formula, system, method, remark, ΔE(quintet → triplet) excluding zero-point energy [eV]
gaseous MnCp(CO)(OH2), name: aqua(carbonyl)(cyclopentadienyl)manganese, B2GP-PLYP-D3(BJ)//ωB97X-D3(BJ), a ground state's spin is unsure; spin-contaminated, 0.18